HSE06 run on hexagonal germanium dioxide, Hf_Ge-V_O pair, charge +1, spin 1/2, about C1 symmetry, nucleus: Ge with 3 O at 1.77 to 1.78 Å, with the most spin (remark: this charge is never the stable one; the isotropic part lacks core polarization) finished: isotropic hyperfine coupling A_iso of the ⁷³Ge nucleus = -650 MHz, ⁷³Ge anisotropic hf coupling A_aniso (A∥ = A_iso + 2A_aniso) = -22.2 MHz
HSE06 run on diamond-cubic germanium (Fd-3m, #227), Fe_i, at the measured lattice, charge +1, spin 3/2, about C3v symmetry, nucleus: Ge with 4 Ge at 2.45 to 2.53 Å and 1 Fe at 2.79 Å, 2.79 Å from the atom with the most spin, mean of 3 alike (remark: the isotropic part lacks core polarization) finished: isotropic hyperfine coupling A_iso of the ⁷³Ge nucleus = -3.75 MHz, ⁷³Ge anisotropic hf coupling A_aniso (A∥ = A_iso + 2A_aniso) = -0.42 MHz
PBEsol on HSE06 geometries run on zinc-blende Si0.5Ge0.5, Fe_Si, an ordered alloy, charge -2, spin 2, about Td symmetry, nucleus: Ge with 4 Si at 2.40 Å, 8.21 Å from the atom with the most spin, mean of 24 alike (remark: a mean over unlike nuclei or directions; the isotropic part lacks core polarization) finished: isotropic hyperfine coupling A_iso of the ⁷³Ge nucleus = 0.31 MHz, ⁷³Ge anisotropic hf coupling A_aniso (A∥ = A_iso + 2A_aniso) = -0.01 MHz
r2SCAN on HSE06 geometries run on monoclinic ZrO2 (P21/c), Al on Zr's site next to Ge on Zr's site, charge 0, spin 1/2, about C1 symmetry, nucleus: Ge with 4 O at 1.80 to 1.83 Å, part of the defect, 2.7 Å from the atom with the most spin (remark: a lower, rearranged state exists; the isotropic part lacks core polarization) finished: isotropic hyperfine coupling A_iso of the ⁷³Ge nucleus = 4.12 MHz, ⁷³Ge anisotropic hf coupling A_aniso (A∥ = A_iso + 2A_aniso) = 0.16 MHz